Calculations on the (10-10) surface of TaCr2 in P63/mmc (8.4 Å film) with DFT-r2SCAN (remark: doubtful) yield a computed band gap of 0.00 eV.

Calculations on CsRbSnBr3I3 in C2 with DFT-PBE (remark: doubtful: it includes the strain energy of another functional's geometry) yield an energy of mixing from Cs2SnBr3I3 and Rb2SnBr3I3 in the Fmm2 structure of 0.667 meV/atom.